Task: estimate the PBEsol ΔSCF on r2SCAN+rVV10 geometries result for a surface O atom (bonded to 3 Al; accepting an H bond from O; 2.9 Å below the adsorbate-free surface's top heavy atom) beside intact adsorbed WOCl4 on amorphous Al2O3 with 7.2 OH groups/nm² (adsorption density 0.90 nm⁻²) (remark: its lab check passed, but had no case like this; one small patch, and a learned potential made the glass; the surface is metastable, as it has a lower form; a bond of the surface opens).
Answer: O 1s core ionization energy (relative to the vacuum level of the surface with no adsorbate, calibrated using one experimental peak) 535.91 eV and XPS chemical shift of O 1s from the substrate component -0.13 eV

Task: estimate the r2SCAN ΔSCF on r2SCAN+rVV10 geometries result for an O atom (in a molecule with no bond to the surface; bonded to C; accepting 2 H bonds from O) of intact adsorbed acetylacetone (enol) on low-cristobalite SiO2 (101) facet carrying trimethylsilyloxy groups at 2.4/nm² and OH at 2.4/nm² (adsorption density 0.61 nm⁻²) (remark: its lab check passed, but had no case like this; one of several forms of this termination; at best metastable, as a reacted form is lower).
Answer: O 1s core ionization energy (relative to the vacuum level of the surface with no adsorbate, calibrated using one experimental peak) 536.92 eV, XPS chemical shift of O 1s from the substrate component -0.35 eV, O 1s CLS in the initial-state approximation, relative to the substrate peak 0.32 eV and final-state contribution to the O 1s core-level shift relative to the substrate peak -0.67 eV

Q: What does r2SCAN ΔSCF on r2SCAN+rVV10 geometries give for a surface O atom (bonded to H and In, and to Mg of the adsorbate; 0.1 Å above the adsorbate-free surface's top heavy atom) beside the adsorbed product of the step O-Mg(C5H5)* + H2O → O-Mg(OH)* + CpH (earlier: MgCp2 binds at O-H and loses Cp as CpH) on amorphous InGaZnO4 with 6.9 OH groups/nm² (adsorption density 0.86 nm⁻²) (remark: its lab check passed, but had no case like this; one small patch, and a learned potential made the glass; the surface is metastable, as it has a lower form; the product may have lower forms)?
A: The O 1s core ionization energy (relative to the vacuum level of the surface with no adsorbate, calibrated using one experimental peak) is 536.22 eV, the XPS chemical shift of O 1s from the substrate component is 1.67 eV, the O 1s CLS in the initial-state approximation, relative to the substrate peak is 0.11 eV and the final-state contribution to the O 1s core-level shift relative to the substrate peak is 1.56 eV.

Q: What does HSE06 ΔSCF on r2SCAN+rVV10 geometries give for an O atom (in C2H3O2; bonded to C, and to Hf of the surface; one of 2 alike) of reacted acetic acid (split into C2H3O2 (on Hf) and H (on O)) on clean (-111)-oriented monoclinic HfO2 surface (adsorption density 0.76 nm⁻²) (remark: its lab check passed, but had no case like this; other products may be lower)?
A: The O 1s core ionization energy (relative to the vacuum level of the surface with no adsorbate, calibrated using one experimental peak) is 537.25 eV and the XPS chemical shift of O 1s from the substrate component is 1.77 eV.